Simulation summary

Calculations on a surface Hf atom (bonded to 6 O, and to C of the adsorbate; 2.0 Å below the adsorbate-free surface's top heavy atom) beside intact adsorbed hexafluoroacetylacetone (enol) on hydroxylated monoclinic (-111) HfO2 with surface densities of 2.3 × 10¹⁴ cm⁻² terminal OH, 2.3 × 10¹⁴ cm⁻² bridging OH and 2.3 × 10¹⁴ cm⁻² H2O (coverage 0.76 per nm²) with r²SCAN ΔSCF on r²SCAN+rVV10 geometries (remark: its lab check passed, but had no case like this; at best metastable, as a reacted form is lower; a bond of the surface opens; less sure for a transition metal in a compound) yield a Hf 4f7/2 binding energy shift relative to the substrate peak of 0.09 eV, an initial-state Hf 4f7/2 chemical shift referenced to the substrate signal of 0.13 eV and a Hf 4f7/2 XPS shift due to final-state effects, measured from the substrate's own peak of -0.04 eV.

With r2SCAN, we obtain for the recoil ejection of SiCl(OH) from the surface of rearranged amorphous SiO2 with OH, then modified by adding 1.4 HCl per nm² (kick along the outward normal to the group SiCl(OH) as a whole, which has 2 Si-O bonds to the surface and whose Si lies 2.65 Å below the highest atom, 1.45 nm² cell at 0 K) (remark: not checked against measurements; a learned potential made the glass) an energy cost of removing a neutral SiCl(OH) group with both fragment and surface held rigid of 11.14 eV.